crystal & symmetry & functional & result \\
\hline
Cs2Ag2PdBr6 & C2/m & r2SCAN+rVV10 & electrons per atom (filled shells, Br 4p) 5.5; band centre from the valence band top (filled shells, Br 4p) -2.09 eV \\
C24H27N3O8SZn & P1, no. 1 & r2SCAN+rVV10 & electrons per atom (filled shells, C 2p) 2.8; band centre from the valence band top (filled shells, C 2p) -4.59 eV; electrons per atom (filled shells, O 2p) 4.8; band centre from the valence band top (filled shells, O 2p) -3.29 eV; electrons per atom (filled shells, S 3p) 1.5; band centre from the valence band top (filled shells, S 3p) -6.89 eV \\
BaMg2GaGe & I4mm & r2SCAN & electrons per atom (filled shells, Ge 4s) 1.6; band centre from the Fermi level (filled shells, Ge 4s) -8.32 eV; electrons per atom (filled shells, Ge 4p) 4.0; band centre from the Fermi level (filled shells, Ge 4p) -2.08 eV \\
C4H6ON2S2 & P-1 & r2SCAN+rVV10 & electrons per atom (filled shells, C 2p) 2.6; band centre from the valence band top (filled shells, C 2p) -5.51 eV; electrons per atom (filled shells, H 1s) 0.7; band centre from the valence band top (filled shells, H 1s) -5.87 eV; electrons per atom (filled shells, O 2p) 4.3; band centre from the valence band top (filled shells, O 2p) -5.49 eV \\
In3AuNi2Y3 & P-62m, no. 189 & r2SCAN & electrons per atom (filled shells, In 5s) 1.2; band centre from the Fermi level (filled shells, In 5s) -5.88 eV; electrons per atom (filled shells, In 5p) 2.4; band centre from the Fermi level (filled shells, In 5p) -2.40 eV \\
BiGa4In & P6/mmm, no. 191 & r2SCAN & electrons per atom (filled shells, Ga 4p) 2.0; band centre from the Fermi level (filled shells, Ga 4p) -3.83 eV; electrons per atom (filled shells, Bi 6s) 1.8; band centre from the Fermi level (filled shells, Bi 6s) -10.62 eV; electrons per atom (filled shells, Bi 6p) 2.7; band centre from the Fermi level (filled shells, Bi 6p) -2.64 eV \\
α-Be17Ti2 & - & r2SCAN & electrons per atom (filled shells, Ti 3d) 2.8; band centre from the Fermi level (filled shells, Ti 3d) -1.72 eV \\
ordered Na0.75Li0.25AgCl2 & R-3m, no. 166 & r2SCAN & electrons per atom (filled shells, Ag 4d) 9.9; band centre from the valence band top (filled shells, Ag 4d) -1.56 eV; electrons per atom (filled shells, Cl 3p) 5.7; band centre from the valence band top (filled shells, Cl 3p) -2.60 eV \\
Bi2In2PtSe2 & C2/m, no. 12 & r2SCAN+rVV10 & electrons per atom (filled shells, Pt 5d) 9.0; band centre from the Fermi level (filled shells, Pt 5d) -3.61 eV; electrons per atom (filled shells, In 5s) 1.2; band centre from the Fermi level (filled shells, In 5s) -5.35 eV; electrons per atom (filled shells, In 5p) 1.7; electrons per atom (filled shells, Bi 6s) 1.9 \\
Cs2RbRh3F12 & R-3m & r2SCAN & electrons per atom (filled shells, F 2p) 5.6; band centre from the valence band top (filled shells, F 2p) -4.31 eV \\
Na2CrCl4 & P21/c & r2SCAN+U & electrons per atom (filled shells, Cr 3d) 4.6; band centre from the valence band top (filled shells, Cr 3d) -1.75 eV; electrons per atom (filled shells, Cl 3p) 5.6; band centre from the valence band top (filled shells, Cl 3p) -3.55 eV \\
Zr2HfC2 & C2/c, no. 15 & r2SCAN & electrons per atom (filled shells, Hf 5d) 2.8; electrons per atom (filled shells, Zr 4d) 2.8; band centre from the Fermi level (filled shells, Zr 4d) -2.44 eV; electrons per atom (filled shells, C 2p) 3.3; band centre from the Fermi level (filled shells, C 2p) -3.06 eV \\
HfRhSr2O6 & Fm-3m, no. 225 & r2SCAN & electrons per atom (filled shells, Rh 4d) 6.9; band centre from the Fermi level (filled shells, Rh 4d) -3.55 eV; electrons per atom (filled shells, Hf 5d) 1.9; band centre from the Fermi level (filled shells, Hf 5d) -4.28 eV; electrons per atom (filled shells, O 2p) 5.0; band centre from the Fermi level (filled shells, O 2p) -3.40 eV \\
Ir3GdRa4O12 & R-3m, no. 166 & r2SCAN & electrons per atom (filled shells, O 2p) 5.0; band centre from the Fermi level (filled shells, O 2p) -3.80 eV \\
LaYRh2In4 & Amm2 & r2SCAN & electrons per atom (filled shells, La 5d) 2.2; band centre from the Fermi level (filled shells, La 5d) -2.66 eV; electrons per atom (filled shells, La 4f) 0.2; band centre from the Fermi level (filled shells, La 4f) -1.76 eV; electrons per atom (filled shells, Y 4d) 1.9; band centre from the Fermi level (filled shells, Y 4d) -2.50 eV \\
Pt12VY3 & P4/mmm, no. 123 & r2SCAN & electrons per atom (filled shells, Y 4d) 2.2; band centre from the Fermi level (filled shells, Y 4d) -3.43 eV; electrons per atom (filled shells, V 3d) 3.7; band centre from the Fermi level (filled shells, V 3d) -2.28 eV; electrons per atom (filled shells, Pt 5d) 9.0; band centre from the Fermi level (filled shells, Pt 5d) -3.23 eV \\
GaCu3Pt2 & C2/c, no. 15 & r2SCAN & electrons per atom (filled shells, Pt 5d) 9.1; band centre from the Fermi level (filled shells, Pt 5d) -3.41 eV; electrons per atom (filled shells, Cu 3d) 9.8; band centre from the Fermi level (filled shells, Cu 3d) -2.77 eV; electrons per atom (filled shells, Ga 4s) 1.2; band centre from the Fermi level (filled shells, Ga 4s) -7.49 eV \\
VMoTe4 & P-6m2 & r2SCAN+rVV10 & electrons per atom (filled shells, Te 5p) 4.2; band centre from the valence band top (filled shells, Te 5p) -2.97 eV \\
Ag2Au8Bi & C2/m & r2SCAN & electrons per atom (filled shells, Bi 6p) 3.4; band centre from the Fermi level (filled shells, Bi 6p) -3.67 eV \\
Ag5BaSe4 & Immm, no. 71 & r2SCAN+rVV10 & electrons per atom (filled shells, Ag 4d) 9.8; band centre from the Fermi level (filled shells, Ag 4d) -3.84 eV; electrons per atom (filled shells, Ba 5p) 6.0; band centre from the Fermi level (filled shells, Ba 5p) -12.69 eV; electrons per atom (filled shells, Se 4p) 5.0; band centre from the Fermi level (filled shells, Se 4p) -2.78 eV \\
Ni3NaO6 & C2/m, no. 12 & r2SCAN+U & electrons per atom (filled shells, Ni 3d) 8.0; band centre from the valence band top (filled shells, Ni 3d) -3.94 eV; electrons per atom (filled shells, O 2p) 4.9; band centre from the valence band top (filled shells, O 2p) -3.48 eV \\
RuFeNb2As2 & Pm, no. 6 & r2SCAN & electrons per atom (filled shells, As 4s) 1.5; band centre from the valence band top (filled shells, As 4s) -11.93 eV; electrons per atom (filled shells, As 4p) 3.6; band centre from the valence band top (filled shells, As 4p) -4.21 eV \\
Al6Au2Ba2Si3 & I4mm, no. 107 & r2SCAN & electrons per atom (filled shells, Ba 5p) 5.9; band centre from the Fermi level (filled shells, Ba 5p) -13.68 eV; electrons per atom (filled shells, Au 5d) 9.5; band centre from the Fermi level (filled shells, Au 5d) -5.91 eV; electrons per atom (filled shells, Al 3p) 2.2; band centre from the Fermi level (filled shells, Al 3p) -4.14 eV \\
In5Rh6Sc & Cmmm, no. 65 & r2SCAN & electrons per atom (filled shells, Sc 3d) 1.7; band centre from the Fermi level (filled shells, Sc 3d) -2.84 eV; electrons per atom (filled shells, Rh 4d) 8.5; band centre from the Fermi level (filled shells, Rh 4d) -2.61 eV; electrons per atom (filled shells, In 5s) 1.0; band centre from the Fermi level (filled shells, In 5s) -6.96 eV \\
AgNiZr & P4/nmm, no. 129 & r2SCAN & electrons per atom (filled shells, Zr 4d) 3.2; band centre from the Fermi level (filled shells, Zr 4d) -2.45 eV; electrons per atom (filled shells, Ni 3d) 8.8; band centre from the Fermi level (filled shells, Ni 3d) -2.08 eV; electrons per atom (filled shells, Ag 4d) 9.7; band centre from the Fermi level (filled shells, Ag 4d) -5.41 eV \\
In2Cs3Br9 & P63/mmc, no. 194 & r2SCAN+rVV10 & electrons per atom (filled shells, Cs 5p) 6.0; band centre from the valence band top (filled shells, Cs 5p) -6.53 eV; electrons per atom (filled shells, In 5s) 0.9; band centre from the valence band top (filled shells, In 5s) -5.47 eV; electrons per atom (filled shells, In 5p) 1.5; electrons per atom (filled shells, Br 4p) 5.5 \\
MgSbF6 & R-3 & r2SCAN & electrons per atom (filled shells, Sb 5s) 1.3; band centre from the valence band top (filled shells, Sb 5s) -7.11 eV; electrons per atom (filled shells, Sb 5p) 0.9; band centre from the valence band top (filled shells, Sb 5p) -7.43 eV; electrons per atom (filled shells, F 2p) 5.7; band centre from the valence band top (filled shells, F 2p) -5.52 eV \\
Ru3PaH & Pm-3m, no. 221 & r2SCAN & electrons per atom (filled shells, H 1s) 1.0; band centre from the Fermi level (filled shells, H 1s) -7.74 eV \\
SnPt2Sc & Cmcm, no. 63 & r2SCAN & electrons per atom (filled shells, Sn 5p) 2.8; band centre from the Fermi level (filled shells, Sn 5p) -3.87 eV \\
InIr2Ti2 & P4/mbm, no. 127 & r2SCAN & electrons per atom (filled shells, In 5p) 2.4; band centre from the Fermi level (filled shells, In 5p) -3.49 eV \\
Ca4LaTe5 & I4/mmm & r2SCAN+rVV10 & electrons per atom (filled shells, La 5d) 2.3; electrons per atom (filled shells, La 4f) 0.2; band centre from the Fermi level (filled shells, La 4f) -2.61 eV; electrons per atom (filled shells, Te 5s) 1.8; band centre from the Fermi level (filled shells, Te 5s) -12.06 eV; electrons per atom (filled shells, Te 5p) 5.2 \\
Mo6AgTe6 & C2/m, no. 12 & r2SCAN+rVV10 & electrons per atom (filled shells, Ag 4d) 9.9; band centre from the Fermi level (filled shells, Ag 4d) -4.31 eV; electrons per atom (filled shells, Mo 4d) 5.2; band centre from the Fermi level (filled shells, Mo 4d) -2.45 eV; electrons per atom (filled shells, Te 5s) 1.8; band centre from the Fermi level (filled shells, Te 5s) -11.28 eV \\